Computed values

Ruddlesden-Popper Sr5Ti4O13 with 2 Ca for Sr in 2 formula units, lowest arrangement found, stress-free, space group Cc, the ideal Ruddlesden-Popper cell's axes a ≤ b
functional: DFT (LDA)
remark: the same calculation in r2SCAN+rVV10 missed its lab check; the cell is polar, so this may be a frozen ferroelectric's response
soft-mode frequency along the a axis: 77 cm⁻¹
soft phonon frequency for polarization along b: 77 cm⁻¹
soft-mode frequency along the c axis: 178 cm⁻¹
relative weight of the soft mode in the phonon part of the permittivity (E ∥ a): 0.11
soft-mode share of the b-axis lattice permittivity: 0.11
soft-mode share of the c-axis lattice permittivity: 0.12

KNbO<sub>3</sub> crystallized in a perovskite lattice, (111) film at +2% biaxial strain, space group Cm, pseudocubic axes a ≤ b ≤ c
functional: r2SCAN+rVV10
remark: this method missed its lab check; r2SCAN+rVV10 missed a lab check of how strain shifts anatase's soft mode
soft-mode frequency along the a axis: 254 cm⁻¹
soft phonon frequency for polarization along b: 242 cm⁻¹
soft-mode frequency along the c axis: 242 cm⁻¹
relative weight of the soft mode in the phonon part of the permittivity (E ∥ a): 0.74
soft-mode share of the b-axis lattice permittivity: 0.51
soft-mode share of the c-axis lattice permittivity: 0.51

rutile-structured TiO<sub>2</sub> with P-for-Ti substitutions and Ti vacancies (4 and 1, respectively, per 12 f.u.), lowest arrangement found, stress-free, space group C2, the ideal rutile cell's axes a ≤ b
functional: DFT (PBEsol)
remark: the same calculation in r2SCAN+rVV10 missed its lab check; the rutile cell is partly reconstructed; undoped rutile TiO2 comes out much too soft
soft-mode frequency along the a axis: 192 cm⁻¹
soft phonon frequency for polarization along b: 300 cm⁻¹
soft-mode frequency along the c axis: 170 cm⁻¹
relative weight of the soft mode in the phonon part of the permittivity (E ∥ a): 0.16
soft-mode share of the b-axis lattice permittivity: 0.30
soft-mode share of the c-axis lattice permittivity: 0.12

anatase polymorph of TiO<sub>2</sub> doped substitutionally with 1 In (for Ti) and interstitially with 1 H per 16 formula units, lowest arrangement found, stress-free, space group Pm, the ideal anatase cell's axes a ≤ b
functional: r2SCAN+rVV10
remark: this method missed its lab check; the cell is polar, so this may be a frozen ferroelectric's response
soft-mode frequency along the a axis: 46 cm⁻¹
soft phonon frequency for polarization along b: 236 cm⁻¹
soft-mode frequency along the c axis: 309 cm⁻¹
relative weight of the soft mode in the phonon part of the permittivity (E ∥ a): 0.38
soft-mode share of the b-axis lattice permittivity: 0.50
soft-mode share of the c-axis lattice permittivity: 0.16

B1 CaO with 1 substitutional Mg on the Ca sublattice per 16-formula-unit supercell, stress-free, space group Im-3m, pseudocubic axes a ≤ b ≤ c
functional: r2SCAN+rVV10
remark: this method missed its lab check
soft-mode frequency along the a axis: 156 cm⁻¹
soft phonon frequency for polarization along b: 156 cm⁻¹
soft-mode frequency along the c axis: 156 cm⁻¹
relative weight of the soft mode in the phonon part of the permittivity (E ∥ a): 0.11
soft-mode share of the b-axis lattice permittivity: 0.11
soft-mode share of the c-axis lattice permittivity: 0.11